reaction CH<sub>2</sub>C(CH)CH<sub>2</sub>* → CH<sub>2</sub>C(CH)CH* + H* on Ru/Si-terminated CsCl-type RuSi(110) by harmonic transition-state theory on r2SCAN+rVV10//rev-vdW-DF2 (remark: the same calculation in rev-vdW-DF2 missed its lab check on barriers) -> log10(k<sub>f</sub>/s⁻¹) at 200 °C 6.0, log10(k<sub>f</sub>/s⁻¹) at 300 °C 7.2, log10(k<sub>f</sub>/s⁻¹) at 400 °C 8.0, log10 of the reverse rate constant in s⁻¹ at 300 °C, per site at unit coverages 9.1
bare Ru(0001), reaction [C2H3O2]* + Ru(dmpd)2 → dmpd* + [C2H3O2]Ru(dmpd)* (Ru(dmpd)2 = bis(2,4-dimethylpentadienyl)ruthenium) at a full inhibitor layer of acetic acid (bound by AcOH → C2H3O2* + ½ H2; 7.6 per nm²), less one molecule per cell,, 1.57 nm² cell, gas at 10 Pa by transition-state theory on rev-vdW-DF2//r2SCAN+rVV10 (remark: not checked against measurements; from a constrained structure, not a true saddle; the final products' energy is unknown; with estimated vibrations) -> log10 of the net turnover frequency in s⁻¹ at 150 °C, neglecting competing reactions -62.2, log10 of the net turnover frequency in s⁻¹ at 250 °C, neglecting competing reactions -50.8, log10 of the net turnover frequency in s⁻¹ at 350 °C, neglecting competing reactions -43.1